Simulation summary

We ran G0W0@r2SCAN on indium(III) sulfide (space group R-3c) (start: r²SCAN, carriers: holes) and found that its hole mass by G0W0, in the lightest direction is 0.86 mₑ, its hole mass by G0W0, in the heaviest direction is 1.02 mₑ, its assured density-of-states mass of the holes by G0W0 is 3.09 mₑ, its complexity factor of the holes by G0W0 is 6.3 and its assured complexity factor of the holes by G0W0 is 6.3.